Computed values

At the PBEsol on r²SCAN+rVV10 geometries level, a free-standing (001) film of 6 cation layers cut from polar orthorhombic (Pca21) Hf0.5Zr0.5O2 (polar axis c, Hf and Zr in alternate planes, 1×2 cell, with 2 × (OH⁻ added on the positive face and H⁺ added on the negative face), doped with 2 Sc for Hf and 1 O vacancy per 53 Å² cell, dopants in the outermost cation layer at the polarization's positive face) (remark: not checked against measurements; includes a lasting rearrangement of the host) shows a Sc dopant solution energy vs. bixbyite Sc₂O₃ taken in and monoclinic HfO₂ expelled of 0.042 eV per Sc.